| Crystal | Symmetry | Functional | Result | experiment |
|---|---|---|---|---|
| NbV3O6 | R3 | r2SCAN+U | density 5.29 g/cm³ | - |
| orthorhombic As1 Co1 S1 | Pbca, No. 61 | r²SCAN | density 6.32 g/cm³; cohesive energy 3.98 eV/atom | As1 Co1 S1 (cobaltite, Pca21): density 6.5 g/cm³ |